{"compound": "CuAlZrS4", "space_group": "Imma", "system": "electrons", "method": "HSE06 + spin-orbit coupling", "Seebeck coefficient at 600 K (doping 1e+18 per cm³) [μV/K]": -455, "Seebeck coefficient at 600 K (doping 1e+19 per cm³) [μV/K]": -264, "Seebeck coefficient at 600 K (doping 1e+20 per cm³) [μV/K]": -115}